First-principles data

Compound  Symmetry  Case  Theory  Remark  Result
gaseous ZrEt  -  name: ethylzirconium  B2GP-PLYP-D3(BJ)//ωB97X-D3(BJ)  not checked against measurements; a ground state's spin is unsure; spin-contaminated  vertical electron affinity 0.48 eV; adiabatic electron affinity 0.56 eV
CH3N(CH3)CH2C(CH3)O on a NiSi(010) surface terminated by both Ni and Si atoms (indexed with b < a < c)  -  -  optB88-vdW//rev-vdW-DF2  the same calculation in rev-vdW-DF2 missed its lab check  adsorption energy (negative if bound) -2.97 eV; formation energy (against CH4(g), H2O(g), NH3(g) and H2(g)) 2.37 eV
bare Cu(111)  -  bis(ethylcyclopentadienyl)ruthenium adsorbed on a full inhibitor layer of iodoethane (bound by EtI → C2H5* + I*; 2.7 per nm²), less one molecule per cell,, 1.48 nm² cell  transition-state theory on optB88-vdW//r²SCAN+rVV10  not checked against measurements; with estimated vibrations  Arrhenius activation energy of molecular desorption (250 °C) 1.12 eV; log10 of the rate constant of molecular desorption in s⁻¹ (150 °C) 4.9; log10 of the rate constant of molecular desorption in s⁻¹ (250 °C) 7.5; log10 of the rate constant of molecular desorption in s⁻¹ (350 °C) 9.2
breaking of the Ge-O bond of Ge(OH)3-OH with HF as the aqueous etchant  -  3 further explicit waters, etchant at 1 mol/L, associative path  ωB97M-V/SMD//B3LYP-D4  this method missed its lab check; the change with temperature is unreliable  Gibbs energy barrier at 80 °C (largest rise from the reactants or any minimum reached first) 49.5 kJ/mol; log10 of the Eyring rate per bond in s⁻¹ (80 °C, 1 mol/L of etchant) 5.5
parallel MoSe2 bilayer whose stacking order changes from AbA BcB to AbA CaC as one layer slides over the other  -  at -2% biaxial strain, sites lettered from the bottom, anions in capitals  r²SCAN+rVV10  not checked against measurements  energy of a shear domain wall (Frenkel-Kontorova model) 0.889 eV/nm; energy of a tensile domain wall (Frenkel-Kontorova model) 1.424 eV/nm; width of a tensile domain wall (Frenkel-Kontorova model) 7.10 nm
α-Al2O3  -  Rh_i, net spin 2 μB at charge +1 and 1 μB at charge 0  HSE06  the carrier changes its orbital on the way; such barriers missed their lab check, and real ones can be far lower  Marcus capture barrier (electron capture at charge +1) 0.02 eV; Marcus capture barrier (hole capture at charge 0) 1.45 eV
zinc-blende GaP  F-43m  In on Ga's site, neutral  PBEsol  -  distance from In to P (the 4 nearest P) 2.50 Å; stretching force constant between In and P (the 4 nearest P) 6.8 eV/Å²
bare Co(0001) substrate  -  ordered monolayer of the carboxylic acid C7H6O2 (R-COOH → RCOO* + ½ H2, R = phenyl), 4.76 molecules per nm², 2 per cell  rev-vdW-DF2  not checked against measurements; uncertain by about 0.2 μB  change in the ferromagnetic slab's spin moment on coating 0.0 μB per molecule
gas-phase reaction MoO2Br2 → MoO2Br + Br  -  -  CCSD(T)//PBE0-D3(BJ)  not checked against measurements  reaction enthalpy at 298 K 346.5 kJ/mol
the reaction IrCl(CO)3* → Ir(CO)3* + Cl* on Ir(111)  -  -  r²SCAN+rVV10//rev-vdW-DF2  the same calculation in rev-vdW-DF2 missed its lab check; it probably has a faster way to split  activation barrier from the adsorbed reactant 0.19 eV; energy of the transition state relative to the gas-phase reactant -3.76 eV
third transition state (TS3) in the mechanism by which HF breaks the B–O bond of B(OH)2-OB(OH)2 (a cluster representing B2O3) in water  -  3 further explicit waters, etchant at 1 mol/L, associative path; at this point: B-O breaks  B3LYP-D4/C-PCM  -  B-O distance (bond to the leaving group) 1.981 Å; magnitude of the imaginary frequency 194 cm-1
gas-phase dissociation FeCp(SiH3)(CO)2⁻ → FeCp(SiH3)(CO)⁻ + CO  -  -  ωB97M-V//ωB97X-D3(BJ)  not checked against measurements; the double hybrid and the other functionals disagree  dissociation energy at 0 K 0.62 eV